Computed values

formula  space group  system  theory  distance from the Ag atom to its nearest neighbour, O (charge -3) [Å]  displacement of the Ag atom from the lattice site (charge -3) [Å]
HfSiO4 (hafnium orthosilicate)  No. 141  silver-for-hafnium substitution  DD-RSH-CAM  2.29  0.00